First-principles data

## interstitial O near the interface of HfO2/SiO2 on Si(001), 0.9 Å into the amorphous HfO2 from interface 2, the first interface of SiO2 with HfO2, bonded to 1 Hf + 1 O + 1 Si at charge 0, bonded to 1 Hf + 2 Si at charge -2
r²SCAN results
remark: one site in one model; one charge is only metastable; includes a wider rearrangement of the stack; the defect moves or rebonds away from this site; not converged with the cell's size; its depth differs with its charge; the same calculation in HSE06 missed its lab check
ε(0/-1) − E$_{VBM}$, Si: -0.84 eV
ε(0/-2) − E$_{VBM}$, Si: -1.37 eV
ε(-1/-2) − E$_{VBM}$, Si: -1.91 eV

## V_O near the interfaces of a Hf$_{0.5}$Zr$_{0.5}$O$_{2}$/SiO$_{2}$ bilayer on Si(001), at 0.1 Å from interface 2 into a-Hf$_{0.5}$Zr$_{0.5}$O$_{2}$ (first SiO$_{2}$/a-Hf$_{0.5}$Zr$_{0.5}$O$_{2}$ interface)
HISS results
remark: one site in one model; one charge is only metastable; the glass itself may hold the carrier; the same calculation in HSE06 missed its lab check
ε(0/-1) − E$_{VBM}$, Si: 1.52 eV

## interstitial O near the interface of SiO2 on Si(111), 6.2 Å into the amorphous SiO2 from interface 1, bonded to 2 Si at charge 0, bonded to 2 Si at charge -2
r²SCAN results
remark: one site in one model; one charge is only metastable; includes a wider rearrangement of the stack; the defect moves or rebonds away from this site; not converged with the cell's size; its depth differs with its charge; the same calculation in HSE06 missed its lab check
ε(0/-2) − E$_{VBM}$, Si: -0.05 eV

## nitrogen vacancy near the interface of silicon (001) with Si$_{3}$N$_{4}$, z = 2.1 Å into amorphous Si$_{3}$N$_{4}$, with z = 0 at interface 1
TASK results
remark: one site in one model; one charge is only metastable; the same calculation in HSE06 missed its lab check
ε(0/-1) − E$_{VBM}$, Si: 1.18 eV

## a Si vacancy with added 3 H near the interface of HfO2 on Si(001), 3.1 Å into the Si from interface 1, the upper (001) face of Si against HfO2
HSE06 results
remark: one site in one model; this method missed its lab check
ε(+1/0) − E$_{VBM}$, Si: 0.28 eV
ε(0/-1) − E$_{VBM}$, Si: 0.96 eV

## O vacancy with 2 N in place of 2 O beside it near the interface of Al2O3 on Si(001), interface 1 (upper Si(001) against Al$_{2}$O$_{3}$) + 0.2 Å into a-Al$_{2}$O$_{3}$
TASK results
remark: one site in one model; a metastable level in HSE06; its rebonding leaves an atom further out short of a bond; its depth differs with its charge; the same calculation in HSE06 missed its lab check
ε(+1/0) − E$_{VBM}$, Si: 0.16 eV
ε(0/-1) − E$_{VBM}$, Si: 0.24 eV

## interstitial Si near the interface of Si4O5N2 on Si(001), 1.2 Å into the Si from interface 1, bonded to 1 N + 1 O + 1 Si at charge +2, bonded to 1 N + 3 Si at charge 0
HSE06 results
remark: one site in one model; this method missed its lab check
ε(+2/0) − E$_{VBM}$, Si: 0.37 eV
(+2/0) charge transition level below the CBM of Si: 0.76 eV
E$_{t}$ − E$_{v}$ (+2/0), a-Si$_{4}$O$_{5}$N$_{2}$: 2.86 eV
energy from the +2/0 transition level up to the amorphous Si$_{4}$O$_{5}$N$_{2}$ CBM: 3.14 eV

## a Si vacancy near the interface of Si2N2O on Si(001), 5.2 Å into the Si from interface 1, at a site bonded to 4 Si
TASK results
remark: one site in one model; one charge is only metastable; a nearby site is lower; a lower state of another sort isn't counted; the same calculation in HSE06 missed its lab check
ε(+2/+1) − E$_{VBM}$, Si: -0.48 eV
ε(+1/0) − E$_{VBM}$, Si: -0.51 eV